First-principles data

At the ωB97X-D3(BJ) level, the transition state of the gas-phase oxygen transfer Ir(acac)(cod) + N2O → IrO(acac)(cod) + N2 (triplet path; acac: acetylacetonate, cod: 1,5-cyclooctadiene) shows a N-O distance (breaking bond) of 1.50 Å, a N-O Mayer bond order (breaking bond) of 0.75, a Ir-O distance (forming bond) of 2.13 Å and a Ir-O Mayer bond order (forming bond) of 0.62.

According to ωB97X-D3(BJ), the reactant complex of the gas-phase oxygen transfer Ir(Me-amd)(CO) + N2O → IrO(Me-amd)(CO) + N2 (singlet; Me-amd: N,N'-dimethylacetamidinate) has a N-O distance (bond that the reaction breaks) of 1.19 Å, a N-O Mayer bond order (bond that the reaction breaks) of 1.82, a Ir-O distance (bond that the reaction forms) of 4.28 Å and a Ir-O Mayer bond order (bond that the reaction forms) of 0.05.

According to ωB97X-D3(BJ), the reactant complex of the gas-phase oxygen transfer Ir(hfac)(CO) + N2O → IrO(hfac)(CO) + N2 (singlet; hfac: hexafluoroacetylacetonate) has a N-O distance (bond that the reaction breaks) of 1.18 Å, a N-O Mayer bond order (bond that the reaction breaks) of 1.84, a Ir-O distance (bond that the reaction forms) of 4.26 Å and a Ir-O Mayer bond order (bond that the reaction forms) of 0.05.